DFT results

compound, symmetry, functional, bulk modulus K [GPa]
InAlCuAgS4, "I-4, no. 82", MACE-MPA-0 (machine-learned potential), 63